First-principles data

amorphous SiO2 with 4.1 OH per nm², reaction [C2F3O2]* + HfCl4 → Cl* + [C2F3O2]HfCl3 at a full inhibitor layer of CF3COOH (bound by CF3COOH + OH* → C2O2F3* + H2O; 3.4 per nm²), less one molecule per cell,, 1.45 nm² cell, gas at 10 Pa by transition-state theory on r2SCAN+rVV10 (remark: not checked against measurements; one patch of a glass that a learned potential made; the slab has a lower form; with estimated vibrations) → log10 of the attempt frequency for reaction from the adsorbed state in s⁻¹ at 250 °C 13.1, log10 of the first-order rate constant for reaction of the adsorbed species, in s⁻¹, at 250 °C -0.4
non-crystalline TiO2 with 4.1 surface OH groups per square nanometer, reaction Si(nPr)(OMe)3 → Si(nPr)(OMe)2* + OMe* (Si(nPr)(OMe)3 = trimethoxy(propyl)silane), in-plane cell area 1.46 nm², pressure of the gas 10 Pa by transition-state theory on r2SCAN+rVV10 (remark: this method missed its lab check on sticking probabilities; one patch of a glass that a learned potential made) → log10 of the attempt frequency for reaction from the adsorbed state in s⁻¹ at 250 °C 10.8, log10 of the first-order rate constant for reaction of the adsorbed species, in s⁻¹, at 250 °C 8.7